With a learned potential, at 300 K with vibrations, on a structure that the potential relaxed and DFT didn't, we obtain for Ti$_{2}$NbB$_{4}$ (space group Imm2, orthorhombic) a V(300 K) from an ML potential including phonons of 9.96 Å³/atom.